Simulation summary

Q: What does PBEsol (partly with r2SCAN force constants) + T-matrix and Boltzmann transport give for nitrogen at a substitutional site (NSi) in diamond cubic Si (neutral charge state, spin S = 1/2, off-site relaxation of nitrogen, concentration 1x10^20 cm^-3) (remark: the same calculation in r2SCAN missed its lab check; leaves out scattering by the defect's spin or reorientation; from a small supercell, whose images affect the defect strongly; sensitive to a small gap between the defect's levels)?
A: The reduction of the lattice thermal conductivity at 300 K is 48 % and the added thermal resistivity at 300 K is 7.0 m K/kW.

Q: What does r2SCAN with semicore states give for an In atom (bonded to 5 O at 2.07 to 2.27 Å) in InGaZnO$_4$ (amorphous, quench rate = 3 K/ps) (melt-quench model no. 1, without defects) (remark: such values missed their lab check, which had only other elements; a learned potential made the glass)?
A: The quadrupole coupling C_Q of ¹¹⁵In is 114 MHz.

Q: What does ωB97X-D3(BJ) give for gaseous WOBr4 (name: tetrabromooxotungsten)?
A: The Hirshfeld charge on the W atom is 0.59 e, the Hirshfeld charge on the O atom is -0.22 e and the Hirshfeld charge on each Br atom is -0.09 e.

Q: What does RPBE//r2SCAN+rVV10 give for the reaction GaH(g) + H* → GaH2* (insertion in a surface bond) at a surface In atom on H-covered InN(0001) (H on three top atoms in four, 1.30 nm² cell) (remark: not checked against measurements)?
A: The adsorption energy before reaction (negative if bound) is -1.73 eV and the reaction energy (from the separated reactants to the product) is -0.63 eV.

Task: estimate the scalar-relativistic Hartree-Fock result for a pair of neutral Ni and Te atoms in vacuum (lowest-lying state found, measured from the free-atom dissociation limit) (remark: not checked against measurements).
Answer: interaction energy (0.3 Å apart) 8993.8 eV, interaction energy (0.35 Å apart) 6052.2 eV, interaction energy (0.4 Å apart) 4242.4 eV, interaction energy (0.45 Å apart) 3037.2 eV, interaction energy (0.5 Å apart) 2163.6 eV and interaction energy (0.6 Å apart) 1161.3 eV

Q: What does HSE give for a nitrogen–fluorine defect pair (N$_\text{i}$–F$_\text{O}$) in monoclinic HfO$_2$ (most stable configuration of each charge state) (remark: the pair may not be bound; not checked against measurements)?
A: The relaxation volume (charge +2, Fermi level at the valence band top) is 3.5 Å³, the relaxation volume (charge +2, Fermi level at the conduction band bottom) is 3.6 Å³, the slope of the formation energy with tensile biaxial strain in the (001) plane (charge +2, Fermi level at the valence band top) is -53 meV/% and the slope of the formation energy with tensile strain under uniaxial stress along [100] (charge +2, Fermi level at the valence band top) is 28 meV/%.

Task: estimate the rev-vdW-DF2 result for CH$_3$NH* dissociation to CH$_3$N* + H* over the Ru/Si-terminated CsCl-type RuSi(110) slab (remark: not checked against measurements).
Answer: reaction energy (each species adsorbed separately) -0.19 eV

Q: What does r2SCAN ΔSCF on r2SCAN+rVV10 geometries give for an O atom (in C3H9O3Si; bonded to O and Si; accepting an H bond from O) of the adsorbed product of the step O-SiMe3* + O3 → O-SiMe2(OOOMe)* (earlier: SiMe3(NMe2) binds at O-H and loses NMe2 as HNMe2) on α-cristobalite SiO$_2$ (101) with silanol number α$_{OH}$ = 4.9 nm⁻² (single silanols) (coverage 0.61 × 10¹⁴ cm⁻²) (remark: its lab check passed, but had no case like this; the product may have lower forms)?
A: The initial-state part of the O 1s shift (relative to the substrate's own line) is 1.61 eV.

Q: What does HSE06 on r2SCAN+rVV10 geometries give for polar orthorhombic (Pca21) ZrO2 with Sn on 6.25% of the cation sites and uncompensated vacancies on 1.56% of the O sites (stress-free, one quasi-random Zr30Sn2O63 cell) (remark: not checked against measurements)?
A: The calculated band gap (counting any defect levels) is 3.4 eV.

Q: What does ωB97M-V//ωB97X-D3(BJ) give for the gas-phase dissociative electron attachment e⁻ + SnHEt → SnH + C2H5⁻ (remark: not checked against measurements)?
A: The thermochemical threshold energy at 0 K is 2.34 eV.

Q: What does HSE06 on r2SCAN geometries give for an O atom (bonded to 3 In and 1 Zn; 3.65 Å from the defect) at an O vacancy (charge +2; the missing O was bonded to 1 In and 2 Zn; nearest metals Zn at 2.2 Å, In at 2.6 Å, Zn at 2.9 Å, Zn at 3.2 Å and In at 3.2 Å) in amorphous indium gallium zinc oxide with an atomic ratio of In:Ga:Zn = 3:1:2 (remark: such values missed their lab check; a learned potential made the glass)?
A: The quadrupole coupling C_Q of ¹⁷O is 2.70 MHz.

Q: What does r²SCAN give for the Σ9 (110)/(-7-78)[1-10] asymmetric tilt grain boundary in bcc Ta (remark: not checked against measurements; may depend on the cell's size)?
A: The work of separation is 4.14 J/m².

Task: estimate the HSE06 on r2SCAN geometries result for an In atom (neighbours O at 2.06, 2.10, 2.11, 2.14 and 2.17 Å; nearest metal Zn at 3.03 Å; 2.34 Å from the defect) at an O vacancy (charge +2; the missing O was bonded to 4 In; nearest metals In at 2.3 Å, In at 2.3 Å, In at 2.3 Å, In at 2.5 Å and In at 3.3 Å) in In-Zn-O in the amorphous phase (In:Zn at. ratio 1:1) (remark: such values missed their lab check, which had only other elements; a learned potential made the glass; the structure isn't a minimum in HSE06; includes a lasting rearrangement of the glass).
Answer: quadrupole coupling C_Q of ¹¹⁵In 222 MHz and field-gradient asymmetry η 0.42

Task: estimate the LAK on r2SCAN geometries result for an O atom (bonded to 3 Ga; 3.10 Å from the defect) at interstitial H (charge -1; as a hydroxyl; nearest metals Ga at 2.2 Å, Ga at 2.7 Å, Ga at 3.0 Å, Ga at 3.2 Å and Ga at 3.3 Å) in am-Ga$_2$O$_3$ (remark: such values missed their lab check; a learned potential made the glass; metals trap two of the electrons, and in HSE06 such forms are almost never as stable as charge +1; includes a lasting rearrangement of the glass).
Answer: quadrupole coupling C_Q of ¹⁷O 5.90 MHz

Q: What does rev-vdW-DF2 give for SiCl$_2$F* → SiCl$_2$* + F* on Ni/Si-terminated NiSi(111)?
A: The F-Si distance in the transition state (breaking bond) is 2.04 Å, the magnitude of the transition state's imaginary frequency (rigid slab) is 112 cm-1, the net Bader charge on the adsorbate in the transition state is -0.54 e and the zero-point correction to the forward barrier is -0.04 eV.

Task: estimate the CCSD(T)//ωB97X-D3(BJ) result for the gas-phase ion-pair dissociation e⁻ + TaHCl$_4$ → TaCl$_4$⁺ + H⁻ + e⁻ (remark: not checked against measurements).
Answer: thermochemical threshold energy at 0 K 8.90 eV

Q: What does r2SCAN on PBEsol geometries give for randomly distributed Cl_C substitutional defects in WC (P$\bar{6}$m2, No. 187) (c = 5.9/100 per lattice site, or 12% relative to C sites only)?
A: The density of states at the Fermi level is 0.24 states/(eV atom).

Task: estimate the HSE06 on r2SCAN+rVV10 geometries result for tetragonal (P42/nmc) HfO2 with Y on 6.25% of the cation sites, Sc on 6.25% of the cation sites and compensating vacancies on 3.12% of the O sites (stress-free, one quasi-random Hf28Y2Sc2O62 cell) (remark: the same calculation in r2SCAN+rVV10 missed its lab check; the tetragonal cell is distorted, and is tetragonal only on average).
Answer: energy relative to the polar Pca21 phase -8.9 meV per formula unit

Task: estimate the HSE06 + Boltzmann transport with a constant mean free path result for Cu$_3$P (P$\bar{3}$m1, No. 164) (r2SCAN-optimized geometry) (remark: not checked against measurements; the lattice has imaginary phonons at 295 K in one or more functionals).
Answer: transverse orbital magnetoresistance Δρ/ρ (averaged over three axes, with field times mean free path at 100 T nm) 1.0 %, transverse orbital magnetoresistance Δρ/ρ (averaged over three axes, with field times mean free path at 1000 T nm) 34 %, longitudinal orbital magnetoresistance Δρ/ρ (averaged over three axes, with field times mean free path at 100 T nm) 0.37 % and longitudinal orbital magnetoresistance Δρ/ρ (averaged over three axes, with field times mean free path at 1000 T nm) 13 %

Q: What does PBEsol (partly with r2SCAN force constants) + T-matrix and Boltzmann transport give for Er incorporated on the C sublattice in 4H-silicon carbide (4H, C(k) site, q = +3, off-center Er (vacancy-interstitial-like), no phonon-carrier scattering, n<sub>def</sub> = 1×10²⁰ cm⁻³, orientational average) (remark: the same calculation in r2SCAN missed its lab check on dopants that give free carriers; from a small supercell, whose images affect the defect strongly; sensitive to a small gap between the defect's levels)?
A: The lattice thermal conductivity at 300 K (with only the defect's mass change) is 130 W/(m K).

Task: estimate the r2SCAN+rVV10 on rescaled r2SCAN geometries result for F trapped at a vacancy in Rh (Fm-3m) (vacancies in equilibrium, under 1 bar of F2, if no compound forms) (remark: not checked against measurements).
Answer: log10 of the solubility in F atoms per host atom (100 °C) -15.7, log10 of the solubility in F atoms per host atom (400 °C) -9.6 and log10 of the solubility in F atoms per host atom (800 °C) -6.8

Q: What does PBE0-D3(BJ) give for gaseous CaH2?
A: The dipole moment is 4.21 D, the HOMO energy is -5.78 eV, the calculated HOMO-LUMO gap is 4.16 eV, the zero-point energy is 17.1 kJ/mol, the standard entropy at 298 K is 221 J/(mol K) and the harmonic wavenumber of the strongest infrared band is 1255 cm-1.

Q: What does r2SCAN with HSE06 band edges give for an arsenic substitutional on zinc (AsZn) in sphalerite ZnSe (remark: the host's gap may be too narrow)?
A: The transition level above valence band (+1/0) is 1.65 eV, the transition level below conduction band (+1/0) is 0.78 eV, the transition level above valence band (0/-1) is 2.15 eV and the transition level below conduction band (0/-1) is 0.27 eV.
As measured, ZnSe (F-43m) has a defect level above the valence band of 110 meV (for As, acceptor, approximate value) and a defect level above the valence band of 110 meV (for As, acceptor).

Task: estimate the r2SCAN+rVV10//rev-vdW-DF2 result for Al(CH3CH(CH2)CH3)(Me-amd) adsorbed on Al/Sc-terminated Al3Sc(111) (Me-amd: N,N'-dimethylacetamidinate) (remark: the same calculation in rev-vdW-DF2 missed its lab check).
Answer: formation energy (against Al(s), CH4(g), NH3(g) and H2(g)) 5.32 eV

Q: What does r2SCAN+rVV10 give for SiH$_2$I$_2$ on beta-Si$_3$N$_4$ (0001) having 6.0 NH$_2$/nm² plus 6.0 NH/nm² (adsorbed as the whole molecule, 0.67 per square nanometre)?
A: The deformation energy of the surface is 0.50 eV, the deformation energy of the adsorbate is 1.11 eV, the interaction energy of the deformed adsorbate and surface is -2.29 eV, the nonlocal dispersion term of the adsorption energy is -0.34 eV, the zero-point energy change on adsorption is 0.05 eV and the highest harmonic wavenumber of the adsorbate is 2251 cm-1.

Task: estimate the LDA result for polar orthorhombic (Pca21) Hf$_{0.5}$Zr$_{0.5}$O$_2$ ((111) film, -2% epitaxial strain, one Hf$_{16}$Zr$_{16}$O$_{64}$ SQS supercell) (remark: not checked against measurements).
Answer: lattice constant a 5.150 Å, lattice constant b 4.963 Å and lattice constant c 4.982 Å

Task: estimate the r2SCAN ΔSCF on r2SCAN+rVV10 geometries result for a surface W atom (bonded to H and 10 W, and to C of the adsorbate; level with the adsorbate-free surface's top heavy atom; one of 3 alike) beside reacted Ti(NMe2)4 (split into C8H23N4Ti (on W) and H (on W)) on clean (110) surface of tungsten (coverage 0.88 × 10¹⁴ cm⁻²) (remark: its lab check passed, but had no case like this; other products may be lower).
Answer: core-level W 4f7/2 binding energy (from the Fermi level, calibrated to one measured line) 31.20 eV, core-level W 4f7/2 binding-energy shift (relative to the substrate's own line) -0.20 eV, initial-state part of the W 4f7/2 shift (relative to the substrate's own line) -0.05 eV and final-state (screening) part of the W 4f7/2 shift (relative to the substrate's own line) -0.15 eV

Q: What does HSE give for polar orthorhombic ZrO$_2$ (space group 29) with cation-site Sr at 6.25% and compensating O vacancies on 3.12% of the O sublattice (zero external stress, random alloy modelled by one Zr$_{30}$Sr$_2$O$_{62}$ SQS) (remark: not checked against measurements)?
A: The mean optical permittivity is 4.56.

Q: What does B2GP-PLYP-D3(BJ)//ωB97X-D3(BJ) give for gaseous LaH2(NH2) (name: amidodihydridolanthanum) (remark: not checked against measurements)?
A: The vertical ionization energy is 8.43 eV, the adiabatic ionization energy (the cation is rearranged) is 6.33 eV, the vertical electron affinity is 0.47 eV, the adiabatic electron affinity is 0.59 eV and the anion vertical detachment energy is 0.66 eV.

Task: estimate the r²SCAN result for a copper substitutional on hafnium (CuHf) in zircon-type HfSiO$_4$ (most stable configuration of each charge state) (remark: the supercell may bias an open shell's anisotropy; not checked against measurements).
Answer: slope of the formation energy with tensile biaxial strain in the (001) plane (charge -1, Fermi level at the valence band top) 126 meV/%, slope of the formation energy with tensile strain under uniaxial stress along [100] (charge -1, Fermi level at the valence band top, minimum over orientations) 55 meV/% and slope of the formation energy with tensile strain under uniaxial stress along [100] (charge -1, Fermi level at the valence band top, maximum over orientations) 65 meV/%

Task: estimate the r2SCAN ΔSCF result for an O atom (of a hydroxyl; neighbours Ga at 1.91 Å (which has 4 O), In at 2.24 Å (6 O); H at 0.969 Å; 0.97 Å from the defect) at interstitial H (charge -1; as a hydroxyl; nearest metals Ga at 2.4 Å, In at 2.6 Å, In at 2.7 Å, In at 2.8 Å and In at 3.2 Å) in amorphous indium gallium zinc oxide with an atomic ratio of In:Ga:Zn = 4:1:1 (remark: a learned potential made the glass; metals trap two of the electrons, and in HSE06 such forms are almost never as stable as charge +1; includes a lasting rearrangement of the glass; without the cell's charged background, about 0.2 eV higher per unit of positive charge).
Answer: core-level O 1s binding-energy shift (relative to its element's mean in the defect-free film) 1.67 eV

Task: estimate the harmonic transition-state theory on RPBE//rev-vdW-DF2 result for SiCl$_3$OCH(CH$_3$)$_2$* dissociation to SiCl$_2$OCH(CH$_3$)$_2$* and Cl* on C54-phase TiSi$_2$(131) with mixed Si/Ti termination (indexed with a < b < c) (remark: the reactant is unbound in this method, so this means little).
Answer: log10 of the forward rate constant in s⁻¹ (200 °C) 10.5, log10 of the forward rate constant in s⁻¹ (300 °C) 10.9 and log10 of the forward rate constant in s⁻¹ (400 °C) 11.2